According to PBE+D3(BJ), ordered W0.5Mo0.5Te2 (space group Cm) (remark: doubtful) has a mean high-frequency relative permittivity of 17.47 and a n_avg (long-wavelength limit, mean over directions) of 4.180.